ωB97M-V//r2SCAN+rVV10 gives the reaction [C4H9S]* + HfCl4 → Cl* + [C4H9S]HfCl3 at a full inhibitor layer of butanethiol (bound by BuSH + OH* → C4H9S* + H2O; 3.8 per nm²), less one molecule per cell, on hydroxyl-covered (1̄11) face of monoclinic-phase HfO₂ with 2.3 singly coordinated and 2.3 bridging OH species per nm² (supercell area of 1.31 nm²) (remark: not checked against measurements) a reaction energy including product desorption, relative to the separated reactants of 0.69 eV.

transition-state theory on rev-vdW-DF2//r2SCAN+rVV10 gives the reaction HfCl4 → HfCl3* + Cl* at a full inhibitor layer of 1-octanethiol (bound by OctSH → C8H17S* + ½ H2; 6.1 per nm²) on bare W(110) (1.48 nm² cell, gas at 10 Pa) (remark: not checked against measurements; a higher saddle may lie on the way; an unconfirmed saddle; with estimated vibrations) an Arrhenius activation energy for reaction from the adsorbed state (250 °C) of 3.34 eV, a log10 of the rate constant from the adsorbed state in s⁻¹ at 250 °C of -20.9, a base-10 logarithm of the reverse rate coefficient in s⁻¹ at 250 °C of 10.1 and a log₁₀ of the forward reaction rate per surface site (s⁻¹) at 250 °C, back reaction ignored of -31.9.

r2SCAN+rVV10 predicts that the reaction C4H7O2* + H2O → nPrCOOH + OH* at a full inhibitor layer of butanoic acid (bound by nPrCOOH → C4H7O2* + ½ H2; 6.3 per nm²) on bare Ru(0001) (1.57 nm² cell) (remark: the saddle may be that of another motion) has a H–O separation at the saddle point for the bond that forms of 0.98 Å, an O–H separation at the saddle point for the bond that breaks of 2.88 Å, an O-Ru interatomic distance at the TS geometry (shorter of two bonds broken in the reaction) of 2.17 Å, a longer of the two scissile O–Ru bond lengths in the TS geometry of 2.18 Å, a lower bound on the magnitude of the imaginary vibrational frequency at the transition state of 115 1/cm and a ZPE contribution to the energy of the transition state measured from the separated reactants of 0.10 eV.

transition-state theory on optB88-vdW//r2SCAN+rVV10 predicts that the reaction [C4H9S]* + TiI4 → I* + [C4H9S]TiI3* at a full inhibitor layer of butanethiol (bound by BuSH → C4H9S* + ½ H2; 5.6 per nm²), less one molecule per cell, on clean TiN (100) facet (lateral cell area 1.78 nm², under 10 Pa of gas) (remark: not checked against measurements; from a constrained structure, not a true saddle; in the adsorbed product the ligand only bridges to the surface; other bonds change too; the product can fall back, so it assumes a further step that takes 1 s; the reference layer relaxed to a lower form; the top is only an upper limit; the top may be a constrained point on the way into the layer; the top of the way in, as none of the reaction's own was located; with estimated vibrations) has a log10(r_net / s⁻¹) per site at 250 °C, competing reactions neglected of -22.8, a log10(r_net / s⁻¹) per site at 400 °C, competing reactions neglected of -20.7 and a log10(r_net / s⁻¹) per site at 550 °C, competing reactions neglected of -19.4.

r2SCAN+rVV10 gives the reaction Hf(NMe2)4 → C8H23HfN4* + H* (by C-H scission; Hf(NMe2)4 = tetrakis(dimethylamido)hafnium) at a full inhibitor layer of butanethiol (bound by BuSH → C4H9S* + ½ H2; 5.9 per nm²), less one molecule per cell, on bare Cu(100) (1.01 nm² cell) (remark: the reference layer relaxed to a lower form) a Bader charge of the reacting Cu atom at the transition state of 0.19 e, a Bader charge of the reacting C atom at the transition state of 0.49 e and a Bader charge of the reacting H atom at the transition state of -0.31 e.

transition-state theory on HSE06-D3(BJ)//r2SCAN+rVV10 predicts that the reaction Ru(cymene)(chd·H)* + H2 → Ru(chd·H)(H2)* + cymene (with the co-reactant's H-H bond parted) on AlN(0001), with NH2 on three in four of the top Al atoms and NH3 on the rest, carrying the product of N-H* + Ru(cymene)(chd) → N-Ru(cymene)(chd·H)* (1.00 nm² cell, gas at 10 Pa) (remark: not checked against measurements; the polar slab has an unscreened field; the precursor's own reaction is doubtful; the reference surface relaxed to a lower form) has an Arrhenius activation energy for desorption of the gaseous product at 250 °C of 0.68 eV and a log10 of the rate coefficient for desorption of the gaseous product in s⁻¹ at 250 °C of 10.8.

r2SCAN+rVV10 gives the reaction N-H* + Ru(PhEt)(Et-chd) → N-Ru(Et-chd)(PhEt·H)* (Ru(PhEt)(Et-chd) = (1-ethyl-1,4-cyclohexadiene)(ethylbenzene)ruthenium) on a-Si₃N₄ surface at coverages of 4.3 nm⁻² for F and 4.3 nm⁻² for NH (supercell area of 1.16 nm²) (remark: not checked against measurements; its edge-sharing tetrahedra may be unusually reactive; one patch of a glass that a learned potential made; the slab has a lower form) an energy change from isolated reactants to adsorbed products, surface annealed of -0.09 eV.

transition-state theory on HSE06-D3(BJ)//r2SCAN+rVV10 gives the reaction C8H18O3P* + H2O → OctPO3H2 + OH* at a full inhibitor layer of octylphosphonic acid (bound by OctPO3H2 + OH* → PC8H18O3* + H2O; 4.1 per nm²) on amorphous SiO2 with 4.1 OH per nm² (1.45 nm² cell, gas at 10 Pa) (remark: r2SCAN+rVV10 missed its lab check on layers' densities and losses; a higher saddle may lie on the way; no saddle was found; one patch of a glass that a learned potential made; the loss may only thin the layer; the reference surface relaxed to a lower form; the slab has a lower form) a log10(r_net / s⁻¹) per site at 150 °C, competing reactions neglected of -3.6, a log10(r_net / s⁻¹) per site at 250 °C, competing reactions neglected of -0.9, a log10(r_net / s⁻¹) per site at 350 °C, competing reactions neglected of 1.0 and a log10(r_net / s⁻¹) per site at 450 °C, competing reactions neglected of 2.1.